Calculated properties

r2SCAN predicts that intermetallic Sc3CoIr2 (#164) has a mean Bader basin volume V_Bader of Sc of 9.9 Å3, a mean Bader basin volume V_Bader of Co of 17.3 Å3 and a mean Bader basin volume V_Bader of Ir of 25.5 Å3.
r²SCAN+rVV10 predicts that As3 P1 Te3 Y8 (#166) has an imaginary part of the interband dielectric function at 0.5 eV of 38, an imaginary part of the interband dielectric function at 0.75 eV of 14, an imaginary part of the interband dielectric function at 1 eV of 9.1, an imaginary part of the interband dielectric function at 1.25 eV of 8.1, an imaginary part of the interband dielectric function at 1.5 eV of 7.5 and an imaginary part of the interband dielectric function at 2 eV of 5.6.
r2SCAN gives intermetallic ScZrAu6 (#25) a reflectance at 450 nm of 40 %, a reflectance at 550 nm of 51 %, a reflectance at 633 nm of 53 % and a reflectance at 650 nm of 54 %.
r²SCAN+rVV10 gives Cl1 Se1 Zr1 (#59) a Vzz(Cl) of -9.44 ×10²¹ V/m², an asymmetry parameter of the electric field gradient at Cl of 0.03, a Cl NQCC (absolute value) of 18.6 MHz and a highest zero-field quadrupole resonance frequency of the Cl nuclei of 9.33 MHz.
r2SCAN gives LaMg3Ir2 (C2/m) an elastic modulus c11 of 136 GPa, an elastic modulus c12 of 53.3 GPa, an elastic modulus c13 of 49.0 GPa, an elastic modulus c22 of 128 GPa, an elastic modulus c23 of 70.7 GPa and an elastic modulus c33 of 99.6 GPa.
r²SCAN+U predicts that Cu3Mn2F12·12H2O (#2) has an E_above_hull of 0.0 meV per atom and a mass per unit volume of 2.74 g/cm³.
r2SCAN gives intermetallic Ti4Ta4Mo3 (#12) a mean atoms-in-molecules (AIM) charge on Ti of 0.95 e, a mean atoms-in-molecules (AIM) charge on Ta of -0.26 e and a mean atoms-in-molecules (AIM) charge on Mo of -0.91 e.
r2SCAN predicts that C3 Hf4 S1 (#166) has a wavelength at the reflectance minimum of 480 nm and a reflectance at the dip of 27 %.
r²SCAN+rVV10 gives As1 Cd1 I1 Zn1 (#160) an electron eff. mass (ab plane) of 0.13 m_e and a me* along c of 0.17 m_e.
r2SCAN gives Ca3Au4Ge4 (Immm) an imaginary part of the interband dielectric function at 3 eV of 10 and an imaginary part of the interband dielectric function at 5 eV of 7.8.
r²SCAN+U gives FePaV2O6 (iron protactinium vanadium oxide) (#1) an electron effective mass for density of states calculations of 17 m_e, an effective density of states in the conduction band at room temperature of 1.7e+21 per cm³, a splitting between the lowest CB and the next like-spin CB of 0.35 eV, a hole effective mass mp* of 18 m_e, a hole DOS mass mdh of 20 m_e and a valence-band effective DOS at room temperature of 2.2e+21 per cm³.
r2SCAN predicts that KNaZrF6 (P-31c) has an E_above_hull of 39 meV per atom, a crystal binding energy relative to isolated atoms of 5.06 eV atom⁻¹ and a mass per unit volume of 2.81 g/cm³.
r²SCAN+U predicts that VO2 (vanadium dioxide) (#12) has an elastic modulus c46 of -6.7 GPa.
r2SCAN predicts that Yb2MnH6 (Fm-3m) has a bare plasma frequency ωpl of 0.44 eV, a root mean square (RMS) electron velocity on the Fermi surface of 0.22 ×10⁵ m/s, a ρλ of 64.9 ×10⁻¹⁶ Ω m² and a spin polarization of the current of -100 %.
r2SCAN gives intermetallic LaPd3Ga9 (#12) a hyperbolic bandwidth of 0.00 eV and an average interband ε₂ between 800 and 2500 nm of 62.
r2SCAN gives Cu6FeTiSe8 (copper iron titanium selenide) (#111) a density of states at the Fermi energy of 0.44 per eV per atom.
r2SCAN gives intermetallic V4Ru5Ga (#123) an average interband ε₂ between 800 and 2500 nm of 39.
r2SCAN predicts that Sr3YZn4 (P4/mmm) has a reflectance at 450 nm of 56 %, a reflectance at 550 nm of 53 %, a reflectance at 633 nm of 56 % and a reflectance at 650 nm of 57 %.
r2SCAN gives La2NiAuN (lanthanum nickel gold nitride) (#123) a Js of 0.091 T and a spin polarisation P(EF) of -24 %.
r2SCAN gives Pd8PtAs2 (palladium platinum arsenide) (#12) a number of electrons in occupied 4d states per Pd atom of 9.2, a palladium 4d band centre (filled states only, Fermi level at zero) of -2.87 eV, a number of electrons in occupied 5d states per Pt atom of 9.1, a platinum 5d band centre (filled states only, Fermi level at zero) of -2.51 eV, a number of electrons in occupied 4s states per As atom of 1.6 and an arsenic 4s band centre (filled states only, Fermi level at zero) of -12.03 eV.
r2SCAN predicts that FeNiB2 (iron nickel boride) (#38) has an average volume per atom of 8 Å³/atom.
r²SCAN+U gives Cr2ZrSbO8 (Cmmm) a mean Bader basin volume V_Bader of Cr of 7.5 Å3, a mean Bader basin volume V_Bader of Zr of 9.8 Å3, a mean Bader basin volume V_Bader of Sb of 8.8 Å3 and a mean Bader basin volume V_Bader of O of 12.3 Å3.
r²SCAN+U predicts that MnGaF5 (manganese gallium fluoride) (#71) has an electron mass parallel to the a-axis of 0.50 m_e, a me*[010] of 0.52 m_e and a me* along c of 0.52 m_e.
r2SCAN predicts that Sr(OH)I (strontium hydroxide iodide) (#12) has a number of electrons in occupied 2p states per O atom of 5.2, a VBM-referenced center of mass of the occupied O 2p partial DOS of -2.41 eV, a number of electrons in occupied 1s states per H atom of 0.3, a VBM-referenced center of mass of the occupied H 1s partial DOS of -5.12 eV, a number of electrons in occupied 5p states per I atom of 5.7 and a VBM-referenced center of mass of the occupied I 5p partial DOS of -0.97 eV.